{"formula": "luzonite Ga3AlAs4", "sg": "P-43m, cubic", "xc": "G0W0 from r²SCAN (with r²SCAN's spin-orbit coupling added)", "calculated direct bandgap E_g,dir (G0W0 with SOC) [eV]": 1.72, "calculated difference between the direct and fundamental band gaps (G0W0+SOC) [eV]": 0.00}
{"formula": "LaAsO3", "sg": "P21/m, monoclinic", "xc": "G0W0 from r²SCAN (with r²SCAN's spin-orbit coupling added)", "calculated direct bandgap E_g,dir (G0W0 with SOC) [eV]": 4.87, "calculated difference between the direct and fundamental band gaps (G0W0+SOC) [eV]": 0.01}
{"formula": "ZnTeO4", "sg": "Pbcn", "xc": "G0W0 from r²SCAN (with r²SCAN's spin-orbit coupling added)", "calculated direct bandgap E_g,dir (G0W0 with SOC) [eV]": 3.71, "calculated difference between the direct and fundamental band gaps (G0W0+SOC) [eV]": 0.08}
{"formula": "Sr2Nb2O7", "sg": "P-1, triclinic", "xc": "G0W0 from r²SCAN (with r²SCAN's spin-orbit coupling added)", "calculated direct bandgap E_g,dir (G0W0 with SOC) [eV]": 5.63, "calculated difference between the direct and fundamental band gaps (G0W0+SOC) [eV]": 0.00}
{"formula": "Cd4TeSe3", "sg": "I-42m", "xc": "G0W0 from r²SCAN (with r²SCAN's spin-orbit coupling added)", "calculated direct bandgap E_g,dir (G0W0 with SOC) [eV]": 1.50, "calculated difference between the direct and fundamental band gaps (G0W0+SOC) [eV]": 0.00}
{"formula": "Bi3B5O12", "sg": "Pnma, orthorhombic", "xc": "G0W0 from r²SCAN (with r²SCAN's spin-orbit coupling added)", "calculated direct bandgap E_g,dir (G0W0 with SOC) [eV]": 5.21, "calculated difference between the direct and fundamental band gaps (G0W0+SOC) [eV]": 0.07}
{"formula": "CaB2C6", "sg": "Fmm2, orthorhombic", "xc": "G0W0 from r²SCAN", "calculated direct bandgap E_g,dir (G0W0 with SOC) [eV]": 1.04, "calculated difference between the direct and fundamental band gaps (G0W0+SOC) [eV]": 0.00}
{"formula": "HgGa2Se3", "sg": "P21/m, monoclinic", "xc": "G0W0 from r²SCAN (with r²SCAN's spin-orbit coupling added)", "calculated direct bandgap E_g,dir (G0W0 with SOC) [eV]": 2.53, "calculated difference between the direct and fundamental band gaps (G0W0+SOC) [eV]": 0.00}
{"formula": "GaAl3N4", "sg": "Pm", "xc": "G0W0 from r²SCAN (with r²SCAN's spin-orbit coupling added)", "calculated direct bandgap E_g,dir (G0W0 with SOC) [eV]": 5.56, "calculated difference between the direct and fundamental band gaps (G0W0+SOC) [eV]": 0.00}
{"formula": "AgCd2AlSe4", "sg": "I-42m, tetragonal", "xc": "G0W0 from r²SCAN (with r²SCAN's spin-orbit coupling added)", "calculated direct bandgap E_g,dir (G0W0 with SOC) [eV]": 2.01, "calculated difference between the direct and fundamental band gaps (G0W0+SOC) [eV]": 0.00}
{"formula": "Ge4TeSe3", "sg": "R3m, rhombohedral", "xc": "G0W0 from r²SCAN (with r²SCAN's spin-orbit coupling added)", "calculated direct bandgap E_g,dir (G0W0 with SOC) [eV]": 0.36, "calculated difference between the direct and fundamental band gaps (G0W0+SOC) [eV]": 0.06}
{"formula": "wurtzite MgTe", "sg": "P63mc, hexagonal", "xc": "G0W0 from r²SCAN (with r²SCAN's spin-orbit coupling added)", "calculated direct bandgap E_g,dir (G0W0 with SOC) [eV]": 4.08, "calculated difference between the direct and fundamental band gaps (G0W0+SOC) [eV]": 0.00}
{"formula": "rock-salt SrO", "sg": "Fm-3m", "xc": "G0W0 from r²SCAN (with r²SCAN's spin-orbit coupling added)", "calculated direct bandgap E_g,dir (G0W0 with SOC) [eV]": 5.71, "calculated difference between the direct and fundamental band gaps (G0W0+SOC) [eV]": 0.11}
{"formula": "SrMoO4", "sg": "C2/m, monoclinic", "xc": "G0W0 from r²SCAN (with r²SCAN's spin-orbit coupling added)", "calculated direct bandgap E_g,dir (G0W0 with SOC) [eV]": 7.28, "calculated difference between the direct and fundamental band gaps (G0W0+SOC) [eV]": 0.00}
{"formula": "MgHfN2", "sg": "I41/amd, tetragonal", "xc": "G0W0 from r²SCAN (with r²SCAN's spin-orbit coupling added)", "calculated direct bandgap E_g,dir (G0W0 with SOC) [eV]": 1.88, "calculated difference between the direct and fundamental band gaps (G0W0+SOC) [eV]": 0.00}
{"formula": "CuPt-ordered GaAlAs2", "sg": "R3m", "xc": "G0W0 from r²SCAN (with r²SCAN's spin-orbit coupling added)", "calculated direct bandgap E_g,dir (G0W0 with SOC) [eV]": 1.79, "calculated difference between the direct and fundamental band gaps (G0W0+SOC) [eV]": 0.00}
{"formula": "Zn3BeO4", "sg": "I-42m, tetragonal", "xc": "G0W0 from r²SCAN (with r²SCAN's spin-orbit coupling added)", "calculated direct bandgap E_g,dir (G0W0 with SOC) [eV]": 3.98, "calculated difference between the direct and fundamental band gaps (G0W0+SOC) [eV]": 0.00}
{"formula": "MgGa2SnAs4", "sg": "I-42m, tetragonal", "xc": "G0W0 from r²SCAN (with r²SCAN's spin-orbit coupling added)", "calculated direct bandgap E_g,dir (G0W0 with SOC) [eV]": 1.20, "calculated difference between the direct and fundamental band gaps (G0W0+SOC) [eV]": 0.00}
{"formula": "Mg3Hg2Se5", "sg": "I-4m2, tetragonal", "xc": "G0W0 from r²SCAN (with r²SCAN's spin-orbit coupling added)", "calculated direct bandgap E_g,dir (G0W0 with SOC) [eV]": 1.64, "calculated difference between the direct and fundamental band gaps (G0W0+SOC) [eV]": 0.00}
{"formula": "SrGa4Se7", "sg": "Pmn21", "xc": "G0W0 from r²SCAN (with r²SCAN's spin-orbit coupling added)", "calculated direct bandgap E_g,dir (G0W0 with SOC) [eV]": 3.21, "calculated difference between the direct and fundamental band gaps (G0W0+SOC) [eV]": 0.00}
{"formula": "Rb3NaTe2", "sg": "Ibam, orthorhombic", "xc": "G0W0 from r²SCAN (with r²SCAN's spin-orbit coupling added)", "calculated direct bandgap E_g,dir (G0W0 with SOC) [eV]": 3.37, "calculated difference between the direct and fundamental band gaps (G0W0+SOC) [eV]": 0.03}
{"formula": "AgGa3As2Se2", "sg": "P-4m2, tetragonal", "xc": "G0W0 from r²SCAN (with r²SCAN's spin-orbit coupling added)", "calculated direct bandgap E_g,dir (G0W0 with SOC) [eV]": 0.90, "calculated difference between the direct and fundamental band gaps (G0W0+SOC) [eV]": 0.00}
{"formula": "Mg4ZnSe5", "sg": "Cmc21, orthorhombic", "xc": "G0W0 from r²SCAN (with r²SCAN's spin-orbit coupling added)", "calculated direct bandgap E_g,dir (G0W0 with SOC) [eV]": 4.02, "calculated difference between the direct and fundamental band gaps (G0W0+SOC) [eV]": 0.00}
{"formula": "RbCaF3", "sg": "Pnma, orthorhombic", "xc": "G0W0 from r²SCAN (with r²SCAN's spin-orbit coupling added)", "calculated direct bandgap E_g,dir (G0W0 with SOC) [eV]": 11.13, "calculated difference between the direct and fundamental band gaps (G0W0+SOC) [eV]": 0.00}
{"formula": "Ca2ZnN2", "sg": "I4/mmm, tetragonal", "xc": "G0W0 from r²SCAN (with r²SCAN's spin-orbit coupling added)", "calculated direct bandgap E_g,dir (G0W0 with SOC) [eV]": 2.28, "calculated difference between the direct and fundamental band gaps (G0W0+SOC) [eV]": 0.40}
{"formula": "Ba3Sn2O7", "sg": "I4/mmm", "xc": "G0W0 from r²SCAN (with r²SCAN's spin-orbit coupling added)", "calculated direct bandgap E_g,dir (G0W0 with SOC) [eV]": 4.25, "calculated difference between the direct and fundamental band gaps (G0W0+SOC) [eV]": 0.27}
{"formula": "SrZrO3", "sg": "Pnma", "xc": "G0W0 from r²SCAN (with r²SCAN's spin-orbit coupling added)", "calculated direct bandgap E_g,dir (G0W0 with SOC) [eV]": 5.92, "calculated difference between the direct and fundamental band gaps (G0W0+SOC) [eV]": 0.03}
{"formula": "Sr3Al3N5", "sg": "P-1, triclinic", "xc": "G0W0 from r²SCAN (with r²SCAN's spin-orbit coupling added)", "calculated direct bandgap E_g,dir (G0W0 with SOC) [eV]": 3.94, "calculated difference between the direct and fundamental band gaps (G0W0+SOC) [eV]": 0.19}
{"formula": "CdAsP", "sg": "C2, monoclinic", "xc": "G0W0 from r²SCAN (with r²SCAN's spin-orbit coupling added)", "calculated direct bandgap E_g,dir (G0W0 with SOC) [eV]": 1.83, "calculated difference between the direct and fundamental band gaps (G0W0+SOC) [eV]": 0.58}
{"formula": "Rb2AlF5", "sg": "P4/mmm", "xc": "G0W0 from r²SCAN (with r²SCAN's spin-orbit coupling added)", "calculated direct bandgap E_g,dir (G0W0 with SOC) [eV]": 11.09, "calculated difference between the direct and fundamental band gaps (G0W0+SOC) [eV]": 0.04}
{"formula": "GaAl2N3", "sg": "Cm, monoclinic", "xc": "G0W0 from r²SCAN (with r²SCAN's spin-orbit coupling added)", "calculated direct bandgap E_g,dir (G0W0 with SOC) [eV]": 5.22, "calculated difference between the direct and fundamental band gaps (G0W0+SOC) [eV]": 0.00}
{"formula": "Li2CN2", "sg": "I4/mmm, tetragonal", "xc": "G0W0 from r²SCAN", "calculated direct bandgap E_g,dir (G0W0 with SOC) [eV]": 6.38, "calculated difference between the direct and fundamental band gaps (G0W0+SOC) [eV]": 0.00}